Computed values

r²SCAN predicts that Hf4Fe3Rh (space group Pmmm) (remark: metallic, and in good metals electrons carry most of the heat) has a bulk over shear modulus of 2.19, a longitudinal sound speed of 4.55 km/s, a transverse sound speed of 2.43 km/s, a mean sound speed of 2.71 km/s, a Debye temperature of 320 K and a minimum lattice thermal conductivity of 0.82 W/(m K).
r²SCAN predicts that NbNiRhIr (space group Pmmm) (remark: metallic, and in good metals electrons carry most of the heat) has a bulk over shear modulus of 1.91, a longitudinal sound speed of 5.89 km/s, a transverse sound speed of 3.27 km/s, a mean sound speed of 3.64 km/s, a Debye temperature of 451 K and a minimum lattice thermal conductivity of 1.2 W/(m K).
r2SCAN+rVV10 predicts that Mg3GaBi2 (space group C2/m) (remark: metallic, and in good metals electrons carry most of the heat) has a bulk over shear modulus of 3.74, a longitudinal sound speed of 3.09 km/s, a transverse sound speed of 1.37 km/s, a mean sound speed of 1.55 km/s, a Debye temperature of 160 K and a minimum lattice thermal conductivity of 0.39 W/(m K).
r²SCAN predicts that trigonal C5Ta6 (space group P3_112, trigonal) (remark: metallic, and in good metals electrons carry most of the heat) has a bulk over shear modulus of 1.53, a longitudinal sound speed of 6.06 km/s, a transverse sound speed of 3.58 km/s, a mean sound speed of 3.97 km/s, a Debye temperature of 516 K and a minimum lattice thermal conductivity of 1.4 W/(m K).